compound & symmetry & case & theory & remark & result \\
\hline
zirconium molybdenum silicide (ZrMoSi) & Pnma & - & r2SCAN, for the best-conducting or the mean polarisation & - & energy of the lowest plasmon for the best-conducting or the mean polarisation 19.77 eV \\
Tl$_2$Se$_2$Br & I4/mmm & - & r2SCAN+rVV10, for the best-conducting or the mean polarisation & - & energy of the lowest plasmon for the best-conducting or the mean polarisation 2.72 eV \\
intermetallic Ca$_3$Ni$_2$ & I4/mmm & wavelength: 633, thickness: 10 & r2SCAN, for the best-conducting or the mean polarisation & - & energy of the lowest plasmon for the best-conducting or the mean polarisation 9.38 eV \\
intermetallic Li$_6$Au$_7$Al$_{16}$ & Fm$\bar{3}$m & wavelength: 633, thickness: 10 & PBEsol, for the best-conducting or the mean polarisation & above a zero of ε1 at 0.67 eV that is too damped to count & energy of the lowest plasmon for the best-conducting or the mean polarisation 15.54 eV \\
Mg8PdHg & P4/mmm & - & r2SCAN, for the best-conducting or the mean polarisation & - & energy of the lowest plasmon for the best-conducting or the mean polarisation 10.71 eV \\
C14 Mg$_2$Y & - & - & r2SCAN, for the best-conducting or the mean polarisation & - & energy of the lowest plasmon for the best-conducting or the mean polarisation 11.32 eV \\
cuprostibite (dicopper antimonide) & - & - & r2SCAN, for the best-conducting or the mean polarisation & above a zero of ε1 at 1.91 eV that is too damped to count & energy of the lowest plasmon for the best-conducting or the mean polarisation 15.34 eV \\
titanium boride (Ti$_2$B) & Cmcm & - & r2SCAN, for the best-conducting or the mean polarisation & above a zero of ε1 at 2.23 eV that is too damped to count & energy of the lowest plasmon for the best-conducting or the mean polarisation 8.21 eV \\
magnesium nickel silicide (MgNiSi) & Pnma & - & r2SCAN, for the best-conducting or the mean polarisation & - & energy of the lowest plasmon for the best-conducting or the mean polarisation 17.50 eV \\
LiPtCd2 & Fm-3m & - & r2SCAN, for the best-conducting or the mean polarisation & above a zero of ε1 at 6.42 eV that is too damped to count & energy of the lowest plasmon for the best-conducting or the mean polarisation 11.50 eV \\
Au2Ga2Sb & I4/mmm & - & r2SCAN, for the best-conducting or the mean polarisation & - & energy of the lowest plasmon for the best-conducting or the mean polarisation 12.59 eV \\
intermetallic CaAl$_4$ & I4/mmm & - & r2SCAN, for the best-conducting or the mean polarisation & above a zero of ε1 at 1.46 eV that is too damped to count & energy of the lowest plasmon for the best-conducting or the mean polarisation 13.49 eV \\
silver sulfide (AgS) & Cmcm & wavelength: 633, thickness: 10 & PBE, for the best-conducting or the mean polarisation & - & energy of the lowest plasmon for the best-conducting or the mean polarisation 1.68 eV \\
thallium magnesium chloride (Tl$_2$Mg$_3$Cl$_6$) & P$\bar{3}$m1 & - & r2SCAN+rVV10, for the best-conducting or the mean polarisation & - & energy of the lowest plasmon for the best-conducting or the mean polarisation 2.96 eV \\
intermetallic SrPt$_2$Ga$_2$ & I4/mmm & - & r2SCAN, for the best-conducting or the mean polarisation & above a zero of ε1 at 4.91 eV that is too damped to count & energy of the lowest plasmon for the best-conducting or the mean polarisation 12.96 eV \\
thallium oxide (Tl$_3$O$_2$) & P$\bar{3}$m1 & wavelength: 633, thickness: 10 & r2SCAN, for the best-conducting or the mean polarisation & - & energy of the lowest plasmon for the best-conducting or the mean polarisation 12.00 eV; photon energy at which transitions between bands give an ε2 of 1 for the best-conducting or the mean polarisation 0.53 eV \\
CaMgCd & Imma & wavelength: 300, thickness: 10 & PBEsol, for the best-conducting or the mean polarisation & - & energy of the lowest plasmon for the best-conducting or the mean polarisation 10.22 eV \\
calcium nickel silicide (CaNi$_2$Si$_2$) & I4/mmm & - & r2SCAN, for the best-conducting or the mean polarisation & - & energy of the lowest plasmon for the best-conducting or the mean polarisation 16.73 eV \\
lithium magnesium germanide (LiMgGe) & F$\bar{4}$3m & - & r2SCAN, for the best-conducting or the mean polarisation & - & energy of the lowest plasmon for the best-conducting or the mean polarisation 2.26 eV \\
intermetallic Lu$_2$PdPt & Fm$\bar{3}$m & - & r2SCAN, for the best-conducting or the mean polarisation & - & energy of the lowest plasmon for the best-conducting or the mean polarisation 11.48 eV \\
yttrium scandium selenide (YScSe$_2$) & P6$_3$/mmc & - & r2SCAN, for the best-conducting or the mean polarisation & - & energy of the lowest plasmon for the best-conducting or the mean polarisation 17.78 eV \\
A15 PtNb$_3$ & - & wavelength: 633, thickness: 10 & r2SCAN, for the best-conducting or the mean polarisation & - & energy of the lowest plasmon for the best-conducting or the mean polarisation 13.95 eV \\
Ag2Cu2Ga6O9 & P21/m & wavelength: 633, thickness: 10 & r2SCAN, for the best-conducting or the mean polarisation & - & energy of the lowest plasmon for the best-conducting or the mean polarisation 2.16 eV \\
intermetallic Ca$_2$IrAl & R3m & wavelength: 633, thickness: 10 & r2SCAN, for the best-conducting or the mean polarisation & - & energy of the lowest plasmon for the best-conducting or the mean polarisation 8.71 eV \\